{"compound": "Sc5IrPt4", "space_group": "P4/mmm", "system": "neutral V_Ir, supercell size: 40 atoms", "method": "r2SCAN+D3(BJ)", "electronic DOS in a window of about ±0.4 eV centered on the Fermi energy [states/eV per atom]": 0.585}
{"compound": "chalcopyrite silver gallium diselenide", "system": "Na_Ag, on 1 of 10 sublattice sites", "method": "HISS", "computed largest gap near EF [eV]": 2.030, "computed energy separation between the highest filled and lowest empty states [eV]": 2.030, "lab value": "undoped AgGaSe2 (I-42d): band gap = 1.8 eV"}